vacancy of W in free-standing monolayer WS2 (2H) under 2% biaxial compression / r2SCAN+rVV10 (remark: such values missed their lab check) / double acceptor level (-/2-) above Ev 2.21 eV / double acceptor level (-/2-) below Ec -0.10 eV / charge-state transition energy E(-1/-2) on the absolute vacuum scale -3.66 eV
BH3 adsorbed on α-cristobalite SiO2(101) with 2.4 OSiMe3 and 2.4 OH per nm², coverage 0.61 per nm², reacted: BCH6 (with CH3 from the surface, on Si) / r2SCAN+rVV10 (remark: not checked against measurements; one of several forms of this termination; counts from the monomer, though the vapour can be largely dimers; other products may be lower) / reactive adsorption energy from the gas (negative if exothermic) -0.91 eV
electron-impact dissociative attachment of AsClBr gas forming AsCl and Br⁻ / ωB97M-V//ωB97X-D3(BJ) (remark: not checked against measurements) / minimum energy thermochemically required for the reaction at 0 K -0.69 eV
the gas-phase dissociative electron attachment e⁻ + MoO2HCl → MoO2Cl⁻ + H / CCSD(T)//ωB97X-D3(BJ) (remark: not checked against measurements; some of this molecule's thresholds have a large triples correction; a ground state's spin is unsure) / minimum energy thermochemically required for the reaction at 0 K 0.57 eV
gas-phase reaction Al(OEt)3 + NH3 → Al(NH2)(OEt)2 + EtOH / ωB97M-V//PBE0-D3(BJ) (remark: not checked against measurements) / reaction enthalpy at 298 K 43.9 kJ/mol / ΔG (298 K, 1 bar) 34 kJ/mol / ΔG (500 K, 1 bar) 25 kJ/mol / ΔG (700 K, 1 bar) 15 kJ/mol
an isolated pair of neutral P and Tc atoms, lowest electronic state found, head-on collision, by centre-of-mass energy / scalar-relativistic LDA (remark: not checked against measurements) / distance of closest approach r0 at E = 1000 eV 0.530 Å / distance of closest approach r0 at E = 3000 eV 0.3606 Å
tetragonal WSi2 (I4/mmm, tetragonal), jump of one matrix silicon atom into an adjacent vacant silicon site, 2.58 Å jump with fractional vector 0, 0, 0.33 / r2SCAN + a wind-force scattering model (remark: this method missed its lab check; the scattering model may not suit this case; its sign is often wrong in transition metals) / wind effective charge–resistivity product K for current along the hop direction (negative if the atom is pushed with the electrons) 51 μΩ·cm
amorphous In-Zn-O with In:Zn = 1:1, O atom (bonded to 2 In and 2 Zn; 2.90 Å from the defect) at an O vacancy holding two H (charge 0; as two H on metals; the missing O was bonded to 4 In; nearest metals In at 2.1 Å, In at 2.2 Å, In at 2.2 Å, In at 2.3 Å and Zn at 3.5 Å) / DFT-r2SCAN (remark: not checked against measurements; a learned potential made the glass; with the core hole its sign may differ) / initial-state O 1s binding energy relative to the average for oxygen in the defect-free film -0.27 eV / initial-state contribution to the O 1s binding energy shift, referenced to the same atom with no defect present -0.03 eV